{"compound": "Co8OsO4(SO4)7", "space_group": "Pm", "method": "r2SCAN+U", "remark": "the magnetic order is undecided", "E(lowest non-FM order) − E(FM) [meV per magnetic atom]": -4}
{"compound": "Fe2RhBO6", "space_group": "P212121", "method": "r2SCAN+U", "E(lowest non-FM order) − E(FM) [meV per magnetic atom]": -150}
{"compound": "Ca7Mn8Si17O48", "space_group": "P1", "method": "r2SCAN+U", "remark": "the magnetic order is undecided", "E(lowest non-FM order) − E(FM) [meV per magnetic atom]": -7}
{"compound": "Ag21Hg3Si7BO32", "space_group": "R3", "method": "r2SCAN", "remark": "the magnetic order is undecided", "E(lowest non-FM order) − E(FM) [meV per magnetic atom]": 3}
{"compound": "Mn5B2As", "space_group": "I4/mcm", "method": "r2SCAN", "E(lowest non-FM order) − E(FM) [meV per magnetic atom]": 15}
{"compound": "Rb6Fe6SnSi17O48", "space_group": "P1", "method": "r2SCAN+U", "E(lowest non-FM order) − E(FM) [meV per magnetic atom]": -7}
{"compound": "lithium molybdenum oxide (LiMoO2)", "space_group": "Pmmn", "method": "r2SCAN+U", "E(lowest non-FM order) − E(FM) [meV per magnetic atom]": -161}
{"compound": "silver bismuth oxide (Ag2BiO4)", "space_group": "I41/a", "method": "r2SCAN", "remark": "the magnetic order is undecided", "E(lowest non-FM order) − E(FM) [meV per magnetic atom]": 1}
{"compound": "yttrium cobalt oxide (Y2Co2O7)", "space_group": "Fd-3m", "method": "r2SCAN", "E(lowest non-FM order) − E(FM) [meV per magnetic atom]": -9}
{"compound": "NiMn2TiO6", "space_group": "R-3", "method": "r2SCAN+U", "E(lowest non-FM order) − E(FM) [meV per magnetic atom]": -33}
{"compound": "ThMnCu4 intermetallic", "space_group": "F-43m", "method": "r2SCAN", "E(lowest non-FM order) − E(FM) [meV per magnetic atom]": -9}
{"compound": "MnGeF8", "space_group": "C2/m", "method": "r2SCAN+rVV10", "E(lowest non-FM order) − E(FM) [meV per magnetic atom]": -1}
{"compound": "Co2IrPd7 intermetallic", "space_group": "P4/mmm", "method": "r2SCAN", "E(lowest non-FM order) − E(FM) [meV per magnetic atom]": 16}
{"compound": "MnPt4", "space_group": "Cmmm", "method": "r2SCAN", "E(lowest non-FM order) − E(FM) [meV per magnetic atom]": 11}
{"compound": "Ba15Cu8CdW8O48", "space_group": "P-4m2", "method": "r2SCAN+U", "E(lowest non-FM order) − E(FM) [meV per magnetic atom]": -20.6}
{"compound": "barium manganese oxide (Ba2MnO3)", "space_group": "Pnma", "method": "r2SCAN+U", "E(lowest non-FM order) − E(FM) [meV per magnetic atom]": -27}